Computed values

Within DFT (PBEsol), the neutral point defect La_Ti (site 1 of 3) in LiLa4Ti3O12 in P-1, #2 (40-atom simulation cell) is found to have an electronic DOS in a window of about ±0.4 eV centered on the Fermi energy of 0.186 states/eV per atom, a spin polarisation near the Fermi level of 21.83 %, a net spin magnetisation per cell of 0.935 μ_B and a largest local magnetic moment (spin contribution) of 0.197 μ_B.
Pt2Se3Te in P2_1/m, #11 was studied in MS-B86bl, where its electronic DOS in a window of about ±0.4 eV centered on the Fermi energy equals 0.307 states/eV per atom.